First-principles data

crystal & space group & case & functional & remark & result \\
\hline
ordered Hf₀.₅Zr₀.₅O₂ & P-4m2 & N atom occupying an O lattice site (N_O) (next to 2 Zr), 1 in 16 & PBE & - & net spin magnetic moment per cell 1 Bohr magnetons \\
GeSi₂N₄ & Imma & C atom occupying a N lattice site (C_N) (next to 1 Ge and 3 Si), 6.25% C & PBE+D3 & doubtful & net spin magnetic moment per cell 0.463 Bohr magnetons; maximum site-projected spin moment 0.214 Bohr magnetons \\
WMoSeTe3 & P3m1 & neutral W-on-Te antisite (site 2 of 3), 24-atom cell & rev-vdW-DF2 & doubtful & net spin magnetic moment per cell 0.006 Bohr magnetons \\
GaAlSb2 & P3m1 & neutral Sb-on-Ga antisite (site 2 of 3), 36-atom cell & PBEsol & doubtful & net spin magnetic moment per cell 0.215 Bohr magnetons; maximum site-projected spin moment 0.017 Bohr magnetons \\